{"compound": "IrMgPdSc", "space_group": "P4mm", "method": "r2SCAN", "absolute value of the nuclear quadrupole coupling constant of magnesium [MHz]": 0.977, "max. NQR freq. (Mg) [MHz]": 0.293, "palladium electric field gradient (V_zz) [×10²¹ V/m²]": -4.62, "EFG asymmetry (Pd)": 0.00, "absolute value of the nuclear quadrupole coupling constant of palladium [MHz]": 73.8, "max. NQR freq. (Pd) [MHz]": 22.1}